DFT results

## Hf1 O3 Sr1 (R-3c), neutral Sr-on-Hf antisite (SrHf), 40-atom host supercell, chemical potentials taken from the elemental phases
GGA-PBEsol results
formation enthalpy: 8.80 eV

## Al3 Ga4 In1 Se8 (P3m1), substitutional Si impurity at the Al site (SiAl) (site 1 of 3), sublattice concentration 1/12
HISS results
remark: doubtful
computed largest E_g near the Fermi energy: 1.111 eV
net spin magnetization integrated over the cell: 0.500 Bohr magnetons
maximum spin magnetic moment on a single atom: 0.034 Bohr magnetons

## S3 Se1 Sn2, substitutional Bi impurity at the Se site (BiSe) in a sheet, sublattice concentration 1/6
HSE06 hybrid DFT results
remark: doubtful: it includes the strain energy of another functional's geometry
ΔE_sub: 2.22 eV

## RbKSe5 (Cm), (010) surface, 8.4 Å film
GGA-PBEsol results
surface energy γ: 0.23 J m⁻²